The reaction MoOF4 → MoOF3* + F* at a full inhibitor layer of acetic acid (bound by AcOH + OH* → C2H3O2* + H2O; 3.4 per nm²) on amorphous SiO₂ with 4.1 OH per 100 Å² of surface (at a gas pressure of 10 Pa, in a 1.45 nm² simulation cell) was studied in transition-state theory on HSE06-D3(BJ)//r²SCAN+rVV10 (remark: not checked against measurements; one patch of a glass that a learned potential made; the product can fall back, so it assumes a further step that takes 1 s; the slab has a lower form; with estimated vibrations), where its common logarithm of the net per-site reaction rate in s⁻¹ at 250 °C, competition from other reactions ignored equals -17.9, its common logarithm of the net per-site reaction rate in s⁻¹ at 400 °C, competition from other reactions ignored equals -17.0 and its common logarithm of the net per-site reaction rate in s⁻¹ at 550 °C, competition from other reactions ignored equals -16.4.
Within transition-state theory on rev-vdW-DF2//r²SCAN+rVV10, the reaction [C4H7O]* + MoCl5 → Cl* + [C4H7O]MoCl4* at a full inhibitor layer of butanal (bound by butanal → C4H7O* + ½ H2; 5.6 per nm²) on bare TiN(100) (1.78 nm² cell, gas at 10 Pa) (remark: not checked against measurements; each molecule is taken to wait as the bound ion; from a constrained structure, not a true saddle; other bonds change too; the adsorbed precursor is ionized, so this holds only at about one per cell; the top may be a constrained point on the way into the layer; with estimated vibrations) is found to have a common logarithm of the net per-site reaction rate in s⁻¹ at 250 °C, competition from other reactions ignored of -7.9, a common logarithm of the net per-site reaction rate in s⁻¹ at 400 °C, competition from other reactions ignored of -6.3 and a common logarithm of the net per-site reaction rate in s⁻¹ at 550 °C, competition from other reactions ignored of -5.3.
The reaction GeH4 → GeH3* + H* on amorphous HfO₂ with 6.7 OH per 100 Å² of surface (at a gas pressure of 10 Pa, in a 1.19 nm² simulation cell) was studied in transition-state theory on optB88-vdW//r²SCAN+rVV10 (remark: r2SCAN+rVV10 missed its lab check on sticking probabilities; one patch of a glass that a learned potential made; the product can fall back, so it assumes a further step that takes 1 s; the product is barely a minimum; with estimated vibrations), where its common logarithm of the net per-site reaction rate in s⁻¹ at 150 °C, competition from other reactions ignored equals -25.7, its common logarithm of the net per-site reaction rate in s⁻¹ at 250 °C, competition from other reactions ignored equals -23.3, its common logarithm of the net per-site reaction rate in s⁻¹ at 350 °C, competition from other reactions ignored equals -21.8 and its common logarithm of the net per-site reaction rate in s⁻¹ at 450 °C, competition from other reactions ignored equals -20.6.
The reaction Mo(cht)(CO)3 → Mo(cht)(CO)2* + CO (Mo(cht)(CO)3 = tricarbonyl(cycloheptatriene)molybdenum) at a full inhibitor layer of acetylacetone (enol) (bound by Hacac + OH* → C5H7O2* + H2O; 3.6 per nm²), less one molecule per cell, on amorphous Al₂O₃ with 7.2 OH per 100 Å² of surface (at a gas pressure of 10 Pa, in a 1.11 nm² simulation cell) was studied in transition-state theory on rev-vdW-DF2//r²SCAN+rVV10 (remark: not checked against measurements; a lower path may exist; an unconfirmed saddle; one patch of a glass that a learned potential made; the slab has a lower form; with estimated vibrations), where its common logarithm of the net per-site reaction rate in s⁻¹ at 150 °C, competition from other reactions ignored equals -31.5, its common logarithm of the net per-site reaction rate in s⁻¹ at 250 °C, competition from other reactions ignored equals -25.9 and its common logarithm of the net per-site reaction rate in s⁻¹ at 350 °C, competition from other reactions ignored equals -22.1.
The reaction Ru(PhEt)(Et-chd) → Ru(PhEt)* + Et-chd (Ru(PhEt)(Et-chd) = (1-ethyl-1,4-cyclohexadiene)(ethylbenzene)ruthenium) at a full inhibitor layer of acetylacetone (enol) (bound by Hacac + NH2* → C5H7O2* + NH3; 3.4 per nm²), less one molecule per cell, on amorphous Si₃N₄, surface groups: 4.3 NH₂/nm² + 4.3 NH/nm² (at a gas pressure of 10 Pa, in a 1.16 nm² simulation cell) was studied in transition-state theory on HSE06-D3(BJ)//r²SCAN+rVV10 (remark: not checked against measurements; from a constrained structure, not a true saddle; its edge-sharing tetrahedra may be unusually reactive; its electronic state is in doubt; one patch of a glass that a learned potential made; the slab has a lower form; with estimated vibrations), where its common logarithm of the net per-site reaction rate in s⁻¹ at 150 °C, competition from other reactions ignored equals -22.9, its common logarithm of the net per-site reaction rate in s⁻¹ at 250 °C, competition from other reactions ignored equals -17.5 and its common logarithm of the net per-site reaction rate in s⁻¹ at 350 °C, competition from other reactions ignored equals -13.9.
Within transition-state theory on rev-vdW-DF2//r²SCAN+rVV10, the reaction Ta(NMe2)5 → Ta(NMe2)4* + NMe2* (Ta(NMe2)5 = pentakis(dimethylamido)tantalum) at a full inhibitor layer of aniline (bound by aniline → C6H6N* + ½ H2; 1.9 per nm²) on bare Ru(0001) (1.57 nm² cell, gas at 10 Pa) (remark: not checked against measurements; a product has no bond to the surface, and might desorb; the product can fall back, so it assumes a further step that takes 1 s; with estimated vibrations) is found to have a common logarithm of the net per-site reaction rate in s⁻¹ at 150 °C, competition from other reactions ignored of -18.9, a common logarithm of the net per-site reaction rate in s⁻¹ at 250 °C, competition from other reactions ignored of -16.6 and a common logarithm of the net per-site reaction rate in s⁻¹ at 350 °C, competition from other reactions ignored of -15.8.
The reaction Mo(CO)6 → Mo(CO)5* + CO* at a full inhibitor layer of butanal (bound by butanal → C4H7O* + ½ H2; 5.9 per nm²), less one molecule per cell, on bare (110) face of molybdenum (at a gas pressure of 10 Pa, in a 1.54 nm² simulation cell) was studied in transition-state theory on optB88-vdW//r²SCAN+rVV10 (remark: not checked against measurements; with estimated vibrations), where its common logarithm of the net per-site reaction rate in s⁻¹ at 150 °C, competition from other reactions ignored equals -18.6, its common logarithm of the net per-site reaction rate in s⁻¹ at 250 °C, competition from other reactions ignored equals -15.7 and its common logarithm of the net per-site reaction rate in s⁻¹ at 350 °C, competition from other reactions ignored equals -13.8.
Within transition-state theory on optB88-vdW//r²SCAN+rVV10, the reaction [C2H5S]* + HfCp(NMe2)3 → NMe2* + [C2H5S]Hf(C5H5)(NMe2)2 (HfCp(NMe2)3 = (cyclopentadienyl)tris(dimethylamido)hafnium) at a full inhibitor layer of ethanethiol (bound by EtSH → C2H5S* + ½ H2; 6.1 per nm²) on bare W(110) (1.48 nm² cell, gas at 10 Pa) (remark: not checked against measurements; from a constrained structure, not a true saddle; the final products' energy is unknown; with estimated vibrations) is found to have a common logarithm of the net per-site reaction rate in s⁻¹ at 150 °C, competition from other reactions ignored of -77.2, a common logarithm of the net per-site reaction rate in s⁻¹ at 250 °C, competition from other reactions ignored of -63.8 and a common logarithm of the net per-site reaction rate in s⁻¹ at 350 °C, competition from other reactions ignored of -54.7.